First-principles data

According to r²SCAN+rVV10, a surface Ta atom (bonded to 2 H and 10 Ta, and to 2 C of the adsorbate; 0.2 Å above the adsorbate-free surface's top heavy atom) beside reacted C2H4 (split into C2H2 (on Ta) and 2 × H (on Ta)) on bare (110)-oriented tantalum surface (coverage 0.81 per nm²) (remark: other products may be lower) has a Ta–H bond length of 1.99 Å, a shortest Ta–Ta bond of 2.86 Å, a largest bonded Ta–Ta distance of 3.37 Å, a smallest r(Ta–C) to the adsorbed species of 2.36 Å and a largest Ta(surface)–C(adsorbate) bond distance of 2.37 Å.